Simulation summary

When a neutral Si-on-Sn antisite defect (Si_Sn) in ordered Sn0.25Si0.75 (P-4m2, no. 115) (32-atom host supercell, Si-rich regime) is calculated with MACE-MPA-0 (machine-learned potential), the formation enthalpy is 0.21 eV.